First-principles data

rev-vdW-DF2 run on cleavage of SiH2I2* into SiH2I* + I* on a tetragonal WSi2(112) slab terminated by Si and pre-covered by 4.0 N(CH3)2 per nm², 1.24 nm² cell (remark: the barrier may be too high, as the path starts above the reactants' lowest state; the saddle has no imaginary mode on a rigid slab; the layer rearranges into a higher form than its reference, and a lower one may exist) finished: Si-I bond length in the transition state (breaking bond) = 2.81 angstrom, net atomic Bader charges summed over the adsorbate in the transition state = -0.43 e, ΔE_ZPE‡ for the forward reaction = -0.04 eV